Calculated properties

The neutral oxygen vacancy in rhombohedral Al₆Ca₃O₂₄ScSn₃Y₃ in R3̄c, #167 (O-rich chemical potentials) was studied in r²SCAN+rVV10, where its E_f equals 5.64 eV.